{"compound": "orthorhombic Ca2BiAsO6", "space_group": "Cmc2_1", "system": "bismuth-site antimony, 1/4 substitution", "method": "DD-PBE0", "theoretical width of the largest electronic gap close to EF [eV]": 5.146, "theoretical E_gap (HOMO-LUMO) [eV]": 5.146}